{"formula": "Al", "sg": "Fm-3m", "case": "random substitution of aluminum by molybdenum, concentration of 12.0 per 100 host sites", "xc": "r2SCAN on PBEsol geometries", "approximate Al share of the projected DOS at the Fermi level [%]": 33, "approximate Mo share of the projected DOS at the Fermi level [%]": 67}
{"formula": "CoSi2", "sg": "Fm-3m", "case": "atomic site-swapping disorder, LRO parameter η = 0.74 (η = 1 perfectly ordered, η = 0 random), spins initialized parallel", "xc": "PBEsol", "remark": "not fully relaxed", "approximate Co share of the projected DOS at the Fermi level [%]": 83, "approximate Si share of the projected DOS at the Fermi level [%]": 17}
{"formula": "NiAl", "sg": "Pm-3m", "case": "random substitution of aluminum by magnesium, 6.1 defects per 100 lattice sites, i.e. 12% of the Al sublattice", "xc": "r2SCAN on PBEsol geometries", "approximate Ni share of the projected DOS at the Fermi level [%]": 92, "approximate Al share of the projected DOS at the Fermi level [%]": 7, "approximate Mg share of the projected DOS at the Fermi level [%]": 1}